Computed values

formula & symmetry & system & theory & remark & result \\
\hline
θ-tantalum mononitride & P-6m2 & pair made of a Ta vacancy defect and Ta-site In (Vac$_{\mathrm{Ta}}$–In$_{\mathrm{Ta}}$), in the lowest form on its migration path & RPBE & a rival form or path lies close; not checked against measurements & lowest principal elastic dipole moment (positive sign: defect expands the lattice) -10.5 eV; intermediate eigenvalue of the elastic dipole tensor (positive for lattice expansion) 6.3 eV; largest principal value of the elastic dipole tensor (positive for lattice expansion) 8.7 eV \\
β-trisilicon tetranitride & - & pair made of N-site O and N-site O (O$_{\mathrm{N}}$–O$_{\mathrm{N}}$), in its lowest form at each charge & DD-r2SCAN & the pair may not be bound; not checked against measurements & lowest principal value of the defect elastic dipole, q = +2, Fermi energy at the valence-band maximum (expansion positive) -4.1 eV; intermediate principal value of the force dipole tensor (elastic dipole, positive for dilation of the crystal) in the +2 charge state, E$_{F}$ at the valence band top -4.1 eV; P$_{max}$(q = +2, E$_{F}$ = E$_{VBM}$), largest eigenvalue of the elastic dipole tensor (positive = expansion) -3.2 eV \\
4H-carborundum & P6$_{3}$mc & pair made of a Si vacancy defect and C-site F (Vac$_{\mathrm{Si}}$–F$_{\mathrm{C}}$), in its lowest form at each charge & r2SCAN meta-GGA & not checked against measurements & P$_{min}$ (q = 0), lowest principal value of the elastic dipole tensor P$_{ij}$ (P > 0 for expansion) 0.3 eV; second-largest principal component of the elastic dipole tensor for charge state 0 (positive if the defect expands the lattice) 6.0 eV; largest principal value of the elastic dipole tensor in charge state 0 (positive for lattice expansion) 8.8 eV \\
wurtzite zinc(II) oxide & P6$_{3}$mc & interstitial H (H$_{\mathrm{i}}$), in the lowest form on its migration path & r2SCAN meta-GGA & a rival form or path lies close; not checked against measurements & lowest principal value of the defect elastic dipole, q = +1, Fermi energy at the valence-band maximum (expansion positive) 8.6 eV; intermediate principal value of the force dipole tensor (elastic dipole, positive for dilation of the crystal) in the +1 charge state, E$_{F}$ at the valence band top 9.0 eV; P$_{max}$(q = +1, E$_{F}$ = E$_{VBM}$), largest eigenvalue of the elastic dipole tensor (positive = expansion) 9.0 eV \\
wurtzite GaN & P63mc & Li on Ga's site next to O on N's site, in its lowest form at each charge & HSE06 hybrid DFT & not checked against measurements & lowest principal value of the defect elastic dipole, q = -1, Fermi energy at the valence-band maximum (expansion positive) -0.3 eV; intermediate principal value of the force dipole tensor (elastic dipole, positive for dilation of the crystal) in the -1 charge state, E$_{F}$ at the valence band top 0.4 eV; P$_{max}$(q = -1, E$_{F}$ = E$_{VBM}$), largest eigenvalue of the elastic dipole tensor (positive = expansion) 1.1 eV \\
monoclinic zirconium oxide & P2$_{1}$/c & pair made of an O vacancy defect and O-site N (Vac$_{\mathrm{O}}$–N$_{\mathrm{O}}$), in its lowest form at each charge & HSE06 hybrid DFT & not checked against measurements & lowest principal value of the defect elastic dipole, q = -1, Fermi energy at the valence-band maximum (expansion positive) -1.9 eV; intermediate principal value of the force dipole tensor (elastic dipole, positive for dilation of the crystal) in the -1 charge state, E$_{F}$ at the valence band top 0.0 eV; P$_{max}$(q = -1, E$_{F}$ = E$_{VBM}$), largest eigenvalue of the elastic dipole tensor (positive = expansion) 5.2 eV \\
α-quartz silicon dioxide & P3$_{2}$21 & Si-site Bi (Bi$_{\mathrm{Si}}$), in its lowest form at each charge & HSE06 hybrid DFT & the supercell may bias an open shell's anisotropy; not checked against measurements & P$_{min}$ (q = 0), lowest principal value of the elastic dipole tensor P$_{ij}$ (P > 0 for expansion) -0.7 eV; second-largest principal component of the elastic dipole tensor for charge state 0 (positive if the defect expands the lattice) 5.8 eV; largest principal value of the elastic dipole tensor in charge state 0 (positive for lattice expansion) 8.0 eV \\
fcc iridium & - & pair made of a single vacancy and a substitutional Ge impurity (Vac$_{\mathrm{Ir}}$–Ge$_{\mathrm{Ir}}$), in the lowest form on its migration path & DFT (PBEsol) & this method missed its lab check & lowest principal elastic dipole moment (positive sign: defect expands the lattice) -12.1 eV; intermediate eigenvalue of the elastic dipole tensor (positive for lattice expansion) -10.8 eV; largest principal value of the elastic dipole tensor (positive for lattice expansion) -10.5 eV \\
monoclinic hafnium dioxide & P2$_{1}$/c & pair made of an O vacancy defect and O-site F (Vac$_{\mathrm{O}}$–F$_{\mathrm{O}}$), in the lowest form on its migration path & DFT (PBEsol) & the pair may not be bound; a rival form or path lies close; not checked against measurements & lowest principal value of the defect elastic dipole, q = +3, Fermi energy at the valence-band maximum (expansion positive) -8.8 eV; intermediate principal value of the force dipole tensor (elastic dipole, positive for dilation of the crystal) in the +3 charge state, E$_{F}$ at the valence band top 1.7 eV; P$_{max}$(q = +3, E$_{F}$ = E$_{VBM}$), largest eigenvalue of the elastic dipole tensor (positive = expansion) 8.8 eV \\
corundum (aluminium oxide) & - & pair made of interstitial Cu and O-site N (Cu$_{\mathrm{i}}$–N$_{\mathrm{O}}$), in its lowest form at each charge & r2SCAN meta-GGA & the supercell may bias an open shell's anisotropy; not checked against measurements & lowest principal value of the defect elastic dipole, q = +1, Fermi energy at the valence-band maximum (expansion positive) 9.5 eV; intermediate principal value of the force dipole tensor (elastic dipole, positive for dilation of the crystal) in the +1 charge state, E$_{F}$ at the valence band top 14.1 eV; P$_{max}$(q = +1, E$_{F}$ = E$_{VBM}$), largest eigenvalue of the elastic dipole tensor (positive = expansion) 33.0 eV \\
zinc blende aluminium arsenide & F-43m & pair made of an As vacancy defect and As-site C (Vac$_{\mathrm{As}}$–C$_{\mathrm{As}}$), in its lowest form at each charge & r2SCAN meta-GGA & not checked against measurements & P$_{min}$ (q = 0), lowest principal value of the elastic dipole tensor P$_{ij}$ (P > 0 for expansion) -22.4 eV; second-largest principal component of the elastic dipole tensor for charge state 0 (positive if the defect expands the lattice) -21.7 eV; largest principal value of the elastic dipole tensor in charge state 0 (positive for lattice expansion) -12.1 eV \\
elemental silicon-I & - & pair made of interstitial N and interstitial C (N$_{\mathrm{i}}$–C$_{\mathrm{i}}$), in its lowest form at each charge & HSE06 hybrid DFT & - & lowest principal value of the defect elastic dipole, q = -1, Fermi energy at the valence-band maximum (expansion positive) -1.4 eV; intermediate principal value of the force dipole tensor (elastic dipole, positive for dilation of the crystal) in the -1 charge state, E$_{F}$ at the valence band top 4.6 eV; P$_{max}$(q = -1, E$_{F}$ = E$_{VBM}$), largest eigenvalue of the elastic dipole tensor (positive = expansion) 25.2 eV \\
L12 Al3Sc & Pm-3m & Be on Al's site & r2SCAN meta-GGA & not checked against measurements & lowest principal elastic dipole moment (positive sign: defect expands the lattice) -3.2 eV; intermediate eigenvalue of the elastic dipole tensor (positive for lattice expansion) -3.2 eV; largest principal value of the elastic dipole tensor (positive for lattice expansion) -3.0 eV \\
θ-CuAl2 & I4/mcm & Mo on Al's site & r2SCAN meta-GGA & not checked against measurements & lowest principal elastic dipole moment (positive sign: defect expands the lattice) -2.8 eV; intermediate eigenvalue of the elastic dipole tensor (positive for lattice expansion) -1.5 eV; largest principal value of the elastic dipole tensor (positive for lattice expansion) -0.5 eV \\
MgO & Fm-3m & Cr on Mg's site, in its lowest form at each charge & HSE06 hybrid DFT & the supercell may bias an open shell's anisotropy; not checked against measurements & P$_{min}$ (q = 0), lowest principal value of the elastic dipole tensor P$_{ij}$ (P > 0 for expansion) 0.8 eV; second-largest principal component of the elastic dipole tensor for charge state 0 (positive if the defect expands the lattice) 0.8 eV; largest principal value of the elastic dipole tensor in charge state 0 (positive for lattice expansion) 7.6 eV \\
C-type yttrium(III) oxide & - & pair made of O-site F and O-site F (F$_{\mathrm{O}}$–F$_{\mathrm{O}}$), in its lowest form at each charge & r2SCAN meta-GGA & the pair may not be bound; not checked against measurements & lowest principal value of the defect elastic dipole, q = +2, Fermi energy at the valence-band maximum (expansion positive) 1.4 eV; intermediate principal value of the force dipole tensor (elastic dipole, positive for dilation of the crystal) in the +2 charge state, E$_{F}$ at the valence band top 3.0 eV; P$_{max}$(q = +2, E$_{F}$ = E$_{VBM}$), largest eigenvalue of the elastic dipole tensor (positive = expansion) 3.3 eV \\
InGaZnO4 & P2/m & Zr on Ga's site, with its cations ordered, in its lowest form at each charge & r2SCAN meta-GGA & not checked against measurements & lowest principal value of the defect elastic dipole, q = +1, Fermi energy at the valence-band maximum (expansion positive) 8.9 eV; intermediate principal value of the force dipole tensor (elastic dipole, positive for dilation of the crystal) in the +1 charge state, E$_{F}$ at the valence band top 9.0 eV; P$_{max}$(q = +1, E$_{F}$ = E$_{VBM}$), largest eigenvalue of the elastic dipole tensor (positive = expansion) 17.6 eV \\
osbornite (titanium mononitride) & - & pair made of a Ti vacancy defect and Ti-site Cu (Vac$_{\mathrm{Ti}}$–Cu$_{\mathrm{Ti}}$), in the lowest form on its migration path & DFT (PBEsol) & a rival form or path lies close; not checked against measurements & lowest principal elastic dipole moment (positive sign: defect expands the lattice) -7.5 eV; intermediate eigenvalue of the elastic dipole tensor (positive for lattice expansion) -3.9 eV; largest principal value of the elastic dipole tensor (positive for lattice expansion) -3.9 eV \\
CaF2 & Fm-3m & O on F's site next to interstitial H, in its lowest form at each charge & r2SCAN meta-GGA & the supercell may bias an open shell's anisotropy; not checked against measurements & lowest principal value of the defect elastic dipole, q = +1, Fermi energy at the valence-band maximum (expansion positive) 0.6 eV; intermediate principal value of the force dipole tensor (elastic dipole, positive for dilation of the crystal) in the +1 charge state, E$_{F}$ at the valence band top 3.5 eV; P$_{max}$(q = +1, E$_{F}$ = E$_{VBM}$), largest eigenvalue of the elastic dipole tensor (positive = expansion) 8.0 eV \\
rock-salt TiC & Fm-3m & N on C's site next to a vacancy of C, in the lowest form on its migration path & RPBE & a rival form or path lies close; not checked against measurements & lowest principal elastic dipole moment (positive sign: defect expands the lattice) -0.8 eV; intermediate eigenvalue of the elastic dipole tensor (positive for lattice expansion) -0.4 eV; largest principal value of the elastic dipole tensor (positive for lattice expansion) -0.4 eV \\
C (carbon) & Fd-3m & pair made of a single vacancy and a substitutional B impurity (Vac$_{\mathrm{C}}$–B$_{\mathrm{C}}$), in its lowest form at each charge & HSE06 hybrid DFT & - & lowest principal value of the defect elastic dipole, q = +1, Fermi energy at the valence-band maximum (expansion positive) 0.3 eV; intermediate principal value of the force dipole tensor (elastic dipole, positive for dilation of the crystal) in the +1 charge state, E$_{F}$ at the valence band top 6.6 eV; P$_{max}$(q = +1, E$_{F}$ = E$_{VBM}$), largest eigenvalue of the elastic dipole tensor (positive = expansion) 6.6 eV \\
bixbyite In2O3 & Ia-3 & Na on In's site, in its lowest form at each charge & DD-r2SCAN & not checked against measurements & lowest principal value of the defect elastic dipole, q = -2, Fermi energy at the valence-band maximum (expansion positive) 5.6 eV; intermediate principal value of the force dipole tensor (elastic dipole, positive for dilation of the crystal) in the -2 charge state, E$_{F}$ at the valence band top 5.6 eV; P$_{max}$(q = -2, E$_{F}$ = E$_{VBM}$), largest eigenvalue of the elastic dipole tensor (positive = expansion) 7.4 eV \\
zinc blende Si$_{0.5}$Ge$_{0.5}$ & - & pair made of interstitial F and Si-site Sb (F$_{\mathrm{i}}$–Sb$_{\mathrm{Si}}$), an ordered alloy, in its lowest form at each charge & DD-r2SCAN & not checked against measurements & P$_{min}$ (q = 0), lowest principal value of the elastic dipole tensor P$_{ij}$ (P > 0 for expansion) 8.0 eV; second-largest principal component of the elastic dipole tensor for charge state 0 (positive if the defect expands the lattice) 10.8 eV; largest principal value of the elastic dipole tensor in charge state 0 (positive for lattice expansion) 11.7 eV \\
rhombohedral perovskite lanthanum aluminum oxide & - & pair made of an O vacancy defect and O-site N (Vac$_{\mathrm{O}}$–N$_{\mathrm{O}}$), in the lowest form on its migration path & r2SCAN meta-GGA & rough, as the host's stress is far from linear; a rival form or path lies close; not checked against measurements & lowest principal value of the defect elastic dipole, q = +1, Fermi energy at the valence-band maximum (expansion positive) -1.9 eV; intermediate principal value of the force dipole tensor (elastic dipole, positive for dilation of the crystal) in the +1 charge state, E$_{F}$ at the valence band top 3.1 eV; P$_{max}$(q = +1, E$_{F}$ = E$_{VBM}$), largest eigenvalue of the elastic dipole tensor (positive = expansion) 4.7 eV \\